Calculated properties

Task: estimate the r²SCAN result for a neutral missing N atom (VN) in Mg₃MoN₄ (Pmn2₁, No. 31) (N-rich).
Answer: E_form 3.70 eV

Task: estimate the r²SCAN result for a neutral N vacancy in HoTaN2 (P63/mmc) (N-rich).
Answer: E_form 4.60 eV

Q: What does r²SCAN give for a neutral missing Co atom (VCo) in FeCoSi₂ (P2₁, No. 4) (Co-rich)?
A: The E_form is 1.40 eV.

Q: What does r²SCAN give for a neutral Os vacancy in HoOs2 (P63/mmc) (Os-rich)?
A: The E_form is 1.94 eV.

Task: estimate the HSE06+D3 result for a neutral missing S atom (VS) in InSiS₃ (P3̄1m, No. 162) (S-rich).
Answer: E_form 2.89 eV

Q: What does r²SCAN give for a neutral missing Sr atom (VSr) in SrAuIn (Pnma, No. 62) (Sr-rich)?
A: The E_form is 2.36 eV.

Task: estimate the r²SCAN result for a neutral missing O atom (VO) in Ba₃Ir₂O₉ (R3̄m, No. 166) (O-rich).
Answer: E_form 2.24 eV

Task: estimate the r²SCAN result for a neutral missing Hf atom (VHf) in ordered Hf₀.₈₇₅Ti₀.₁₂₅O₂ (P1, No. 1) (Hf-rich).
Answer: E_form 15.07 eV